With HSE06-D3(BJ)//r2SCAN+rVV10, we obtain for the reaction O-Y(MeCp)2* + H2O → O-Y(MeCp)(OH)* + MeCpH (co-reactant's ligand exchange; following O-H* + Y(MeCp)3 → O-Y(MeCp)2* + MeCpH; the grafted Y is bonded to one O and one OH of the surface) on (101) surface of α-cristobalite SiO2 with 4.9 Q³ silanols per nm² (1.63 nm² supercell) (remark: not checked against measurements; includes a rearrangement of the surface) an adsorption energy before reaction (negative if bound) of -1.00 eV.